compound	space group	method	B0 [GPa]
PdAuAg4	C2/m	EAM (force field)	125
Sn₁₁Si	No. 5	MACE-MPA-0 (machine-learned potential)	29
Pd₅AgPt₂Mg₄	No. 12	MACE-MPA-0 (machine-learned potential)	111
W2IrRh3Al2	I4mm	HSE06	283
Hf₂MgC	No. 166	PBEsol	101
Zn₂Au₂PdNi₃	No. 69	r²SCAN	172
BaYPd2Ga2	P-3m1	PET-MAD-S 1.6 (machine-learned potential)	63
PbCs₂F₂Cl₂	No. 139	PBEsol	24